Simulation summary

[r²SCAN+rVV10//rev-vdW-DF2] HF* + O* -> OH* + F* step on the Rh(100) slab (remark: the same calculation in rev-vdW-DF2 missed its lab check; a lower minimum lies just before the saddle; the saddle is mainly another motion than the bond's breaking; the top lies below the separated reactants or products): energy barrier measured from the isolated adsorbed reactants = -0.05 eV